{"formula": "Cu2ZnSiSe4", "sg": "#31", "case": "carbon atom occupying a silicon lattice site (C_Si), 1 in 4", "xc": "r²SCAN+rVV10+SOC", "remark": "doubtful: it includes the strain energy of another functional's geometry", "substitution energy E_sub [eV]": 4.02}
{"formula": "Pd9In2Sb", "sg": "#123", "case": "neutral indium-on-palladium antisite (In_Pd) (site 4 of 4), 24-atom cell, from the pure elements", "xc": "r²SCAN+D3(BJ)", "E_f [eV]": -0.34}
{"formula": "LaTlSeTe", "sg": "R3m", "case": "(11-20) surface, 11.2 Å film", "xc": "HSE12s+SOC", "IP [eV]": 4.45}
{"formula": "Sr2PbSnO6", "sg": "#14", "case": "neutral tin vacancy (V_Sn), 40-atom cell", "xc": "DFT (PBEsol)", "total spin magnetic moment of the cell [μ_B]": 4, "maximum atom-resolved spin moment [μ_B]": 0.469}
{"formula": "BaSnS3", "sg": "#62", "case": "(010) slab, 3.9 Å film", "xc": "MACE-MPA-0 (machine-learned potential)", "surface energy [J/m2]": 0.13}
{"formula": "Mg3YSc3", "sg": "#176", "case": "(0001) slab, 7.8 Å film", "xc": "r²SCAN+D3(BJ)-ATM", "DOS within ~0.2 eV of EF [states/eV per atom]": 1.687}
{"formula": "Zr8Au", "sg": "#139", "case": "(001) slab, 4.2 Å film", "xc": "DFT (PBEsol)", "surface energy [J/m2]": 1.55}
{"formula": "PdCu4Sb", "sg": "#216", "case": "neutral palladium-on-antimony antisite (Pd_Sb), 24-atom cell", "xc": "DFT (r2SCAN)", "DOS within ~0.4 eV of EF [states/eV per atom]": 0.394}
{"formula": "NaMg2AlSeS3", "sg": "#8", "xc": "MACE-MPA-0 (machine-learned potential)", "formation energy per atom [eV per atom]": -1.26}
{"formula": "RbScS2", "sg": "#166", "case": "(11-20) slab, 11.4 Å film", "xc": "hybrid DFT (HSE06)", "⟨dNN⟩ [Å]": 2.694, "film thickness t from the outermost nuclear positions [Å]": 10.71, "minimum atomic pair distance r_min [Å]": 2.430}
{"formula": "InAl3B2As6", "sg": "#1", "case": "lead atom occupying an aluminum lattice site (Pb_Al) (site 2 of 3), 1 in 6", "xc": "hybrid DFT (HSE06)", "remark": "doubtful: it includes the strain energy of another functional's geometry", "substitution energy E_sub [eV]": 2.68}
{"formula": "Sn5Te7", "sg": "P-3m1", "case": "Sb substituting for Sn (site 3 of 3), 5% Sb", "xc": "r²SCAN+rVV10", "unit cell dimension a [Å]": 4.311, "unit-cell parameter c [Å]": 23.72, "mean distance between the dopant and its 6 nearest neighbours [Å]": 3.079, "volume change per atom [%]": 0.184}
{"formula": "Hf3TiPd2", "sg": "#99", "xc": "MACE-MPA-0 (machine-learned potential)", "remark": "without LO-TO splitting", "highest phonon wavenumber at q = 0 (without LO–TO splitting) [1/cm]": 233}
{"formula": "PdSe2", "sg": "Pa-3", "case": "Ca substituting for Pd, 1 in 16", "xc": "optB88-vdW", "substitution energy E_sub [eV]": -2.73}
{"formula": "Mg2HgS3", "sg": "#43", "case": "(010) slab, 6.1 Å film", "xc": "HSE12", "calculated smallest direct gap [eV]": 3.736}
{"formula": "W4B3", "case": "(010) thin film, about 8 Å thick", "xc": "DFT (r2SCAN)", "DOS within ~0.2 eV of EF [states/eV per atom]": 0.533}